- PtNi3GeSi3 (space group R3, rhombohedral), Al on the Ge site, on 1 of 4 sublattice sites: r2SCAN meta-GGA energy of substitution -1.78 eV
- Hf5Mo5Ge6 (space group P321, trigonal), Si on the Ge site (next to 2 Ge, 5 Hf and 4 Mo), on 1 of 12 sublattice sites: r2SCAN meta-GGA energy of substitution -0.43 eV
- ordered Cd0.4Zn0.6S (space group C2, monoclinic), Al on the Zn site (site 2 of 2), on 1 of 9 sublattice sites: HSE06 hybrid DFT (remark: doubtful: it includes the strain energy of another functional's geometry) energy of substitution 0.94 eV
- pyrite-type GeN2 (space group Pa-3), Bi substituting for Ge, 1 in 8: optB88-vdW (remark: doubtful: it includes the strain energy of another functional's geometry) energy of substitution 4.28 eV
- Ru2B3 (space group P63/mmc), Ni substituting for Ru, 1 in 16: HSE06 hybrid DFT energy of substitution 1.92 eV
- K2CdAsH (space group P21/m, monoclinic), Ga on the Cd site, on 1 of 8 sublattice sites: r2SCAN+D3(BJ) energy of substitution 0.78 eV
- CaNi3CuB (space group P6/mmm, hexagonal), Co on the Cu site, on 1 of 6 sublattice sites: HSE06 hybrid DFT (remark: doubtful: it includes the strain energy of another functional's geometry) energy of substitution 0.37 eV
- Lu2Te3 (space group R-3, rhombohedral), Zr on the Lu site (site 2 of 3), on 1 of 12 sublattice sites: r2SCAN+D3(BJ)-ATM energy of substitution 1.68 eV
- Ga5P3Se3 (space group Pm), Te substituting for Se (2-fold site), 1 in 9: MACE-MPA-0 (machine-learned potential) energy of substitution 0.51 eV
- Hf3ZrS7Se (space group P3m1), P substituting for S (site 1 of 7), 1 in 28: rVV10 (remark: doubtful) energy of substitution 2.66 eV
- Cd4Hg3S6Se (space group P1), Te substituting for S (site 6 of 6), 1 in 12: r2SCAN+D3(BJ)-ATM (remark: doubtful: it includes the strain energy of another functional's geometry) energy of substitution 0.59 eV
- SeS (space group P212121, orthorhombic), Sb on the S site (site 2 of 2), on 1 of 16 sublattice sites: rVV10 energy of substitution 0.42 eV
- D03 Fe3Ga, Pb on the Ga site, on 1 of 8 sublattice sites: r2SCAN+rVV10 energy of substitution 2.25 eV
- Ti5Ir3 (space group P4/mmm, tetragonal), Mg on the Ti site (site 3 of 3), on 1 of 20 sublattice sites: revTPSS (remark: doubtful: it includes the strain energy of another functional's geometry) energy of substitution 1.45 eV
- Sn5Ge8Si (space group Cm, monoclinic), Bi on the Sn site (site 2 of 5), on 1 of 15 sublattice sites: HSE06 hybrid DFT (remark: doubtful) energy of substitution 0.89 eV
- ZrNiSi (space group Imm2, orthorhombic), Nb on the Zr site (site 1 of 2), on 1 of 8 sublattice sites: DFT (PBEsol) energy of substitution 0.64 eV